Calculated properties

formula; space group; method; result
CoGdSi2; Cmcm, No. 63; r2SCAN; "electrons per atom (filled shells, Si 3p) 2.8; band centre from the Fermi level (filled shells, Si 3p) -3.48 eV"
SnCu2; Fd-3m, No. 227; r2SCAN; "electrons per atom (filled shells, Cu 3d) 9.8; band centre from the Fermi level (filled shells, Cu 3d) -3.26 eV; electrons per atom (filled shells, Sn 5s) 1.6; band centre from the Fermi level (filled shells, Sn 5s) -7.09 eV; electrons per atom (filled shells, Sn 5p) 2.8; band centre from the Fermi level (filled shells, Sn 5p) -4.36 eV"
AuRhLa2; Amm2, No. 38; r2SCAN; "electrons per atom (filled shells, Au 5d) 9.5; band centre from the Fermi level (filled shells, Au 5d) -5.23 eV"
CaCoTe2O8; Cmmm; r2SCAN+U; "electrons per atom (filled shells, O 2p) 5.1; band centre from the valence band top (filled shells, O 2p) -3.06 eV"